DFT results

GGA-PBEsol run on Si2CGe (No. 31) finished: lattice constant a = 3.379 Å, lattice constant b = 7.148 Å, lattice constant c = 4.867 Å, density = 3.978 g/cm³, mean distance to the nearest neighbour = 2.016 Å
r²SCAN run on NbW3C2N2 (No. 25), (001) plane strained biaxially by -2% finished: lattice constant a = 2.869 Å, lattice constant b = 5.573 Å, lattice constant c = 5.111 Å, density = 14.15 g/cm³, mean distance to the nearest neighbour = 2.163 Å, shortest distance from C to its first shell of neighbours = 2.141 Å
r²SCAN run on zinc-blende GaP (No. 216) finished: lattice constant a = 5.450 Å, density = 4.131 g/cm³, mean distance to the nearest neighbour = 2.360 Å; vs expt.: a = 5.45 Å (300 K), density 4.1 g/cm³ (zinc blende, direct measurement)
r²SCAN+D3(BJ) run on In4Ga4SSe7 (No. 156), (0001) plane strained biaxially by +0.75% finished: lattice constant a = 3.889 Å, lattice constant c = 32.81 Å, density = 5.112 g/cm³, mean distance to the nearest neighbour = 2.536 Å, shortest distance from Se to its first shell of neighbours = 2.497 Å, longest distance from Se to its first shell of neighbours = 2.615 Å
GGA-PBEsol run on WTi2VO8 (No. 21) finished: lattice constant a = 5.467 Å, lattice constant b = 9.126 Å, lattice constant c = 5.470 Å, density = 5.580 g/cm³, mean distance to the nearest neighbour = 1.920 Å, shortest distance from V to its first shell of neighbours = 1.971 Å
GGA-PBE run on Sc2AlGa3Sb6 (No. 8), at a pressure of 1.5 GPa finished: lattice constant a = 13.00 Å, lattice constant b = 5.569 Å, lattice constant c = 8.491 Å, density = 5.869 g/cm³, mean distance to the nearest neighbour = 2.778 Å, mean distance from the Sb site to its 5 nearest neighbours = 2.891 Å
GGA-PBE run on CaBiI (Fmmm), at 6 GPa finished: lattice constant a = 6.603 Å, lattice constant b = 9.460 Å, lattice constant c = 11.34 Å, density = 7.051 g/cm³, mean distance to the nearest neighbour = 3.069 Å, shortest distance from Bi to its first shell of neighbours = 3.088 Å
r²SCAN run on GeSiO4 (P321) finished: lattice constant a = 5.104 Å, lattice constant c = 8.888 Å, density = 2.728 g/cm³, mean distance to the nearest neighbour = 1.659 Å, shortest distance from Ge to its first shell of neighbours = 1.717 Å, longest distance from Ge to its first shell of neighbours = 1.743 Å
GGA-PBE run on DySmFe17 (No. 160) finished: lattice constant a = 8.469 Å, lattice constant c = 12.44 Å
GGA-PBE run on Al3GaO6 (No. 146) finished: lattice constant a = 4.865 Å, lattice constant c = 13.22 Å, density = 4.534 g/cm³, mean distance to the nearest neighbour = 1.885 Å
GGA-PBEsol run on YScGa2O6 (No. 14) finished: lattice constant a = 5.306 Å, lattice constant b = 5.292 Å, lattice constant c = 9.730 Å, density = 5.273 g/cm³, mean distance to the nearest neighbour = 1.912 Å, β of the conventional cell = 121.6 °
GGA-PBEsol run on In3GaP4 (R3m), -1.6% biaxial strain in the (0001) plane finished: lattice constant a = 4.015 Å, lattice constant c = 40.44 Å, density = 4.749 g/cm³, mean distance to the nearest neighbour = 2.453 Å, shortest distance from P to its first shell of neighbours = 2.350 Å, longest distance from P to its first shell of neighbours = 2.545 Å
GGA-PBEsol run on Mn4NiZn5 (No. 65), (001) plane strained biaxially by +2% finished: lattice constant a = 4.206 Å, lattice constant b = 21.00 Å, lattice constant c = 2.830 Å, density = 8.043 g/cm³, mean distance to the nearest neighbour = 2.509 Å, shortest distance from Mn to its first shell of neighbours = 2.540 Å
GGA-PBEsol run on Y2BiO2 (No. 139), (001) plane strained biaxially by +1.5% finished: lattice constant a = 3.894 Å, lattice constant c = 13.22 Å, density = 6.938 g/cm³, mean distance to the nearest neighbour = 2.486 Å, shortest distance from Y to its first shell of neighbours = 2.221 Å, longest distance from Y to its first shell of neighbours = 2.221 Å; vs expt.: unstrained Y2BiO2 (ThCr2Si2 type, I4/mmm): a = 3.873, c = 13.278 Å (polycrystal, nominal O content x = 2.0, excess interstitial O, powder XRD Rietveld)
rev-vdW-DF2 run on In2PI (No. 187), at a pressure of 2 GPa finished: lattice constant a = 4.128 Å, lattice constant c = 18.44 Å, density = 4.728 g/cm³, mean distance to the nearest neighbour = 2.788 Å, shortest distance from I to its first shell of neighbours = 3.102 Å, longest distance from I to its first shell of neighbours = 3.102 Å
GGA-PBE run on Al2InN3 (P-3m1), +1% biaxial strain in the (0001) plane finished: lattice constant a = 3.057 Å, lattice constant c = 7.496 Å, density = 5.768 g/cm³, mean distance to the nearest neighbour = 2.125 Å, shortest distance from Al to its first shell of neighbours = 2.084 Å, longest distance from Al to its first shell of neighbours = 2.116 Å